Compound; Symmetry; System; Method; Remark; Q_eff (Pt vacancy, ∥ c, 300 °C), formation plus migration [eV]; Q_eff (Pt interstitial, ∥ c, 300 °C), formation plus migration [eV]
Pt2Si; I4/mmm; 0.2 at.% excess Si; PBEsol + dilute-defect thermodynamics; the same calculation in r2SCAN missed its lab check on diffusion in compounds; 2.22; 4.45